- supported Mo_5 cluster on bare IrO2(110), most stable cluster geometry obtained, surface reaction not included: GGA-PBEsol (remark: the same calculation in r2SCAN+rVV10 missed its lab check; rests on an intact structure that is metastable against reacting with the surface; the thin slab distorts) E_form per atom (vs. bulk metal) 0.87 eV, binding energy per atom relative to free atoms (positive = bound) 6.25 eV, splitting energy into 3-atom + 2-atom adsorbed clusters 0.07 eV